BaB$_{2}$HfO$_{6}$ [R$\bar{3}$] by HSE → calculated band gap 6.70 eV